At the DFT-PBEsol level, Y2MnS4 (Cmc21) (no spin) shows a lattice constant a of 3.713 Å, a lattice constant b of 10.41 Å, a lattice constant c of 13.08 Å, a density of 4.743 g/cm³ and a mean distance to the nearest neighbour of 2.423 Å. In the lab, Y2MnS4 (Y2MnS4 type, Cmc21) shows a density of 3.94 g/cm³.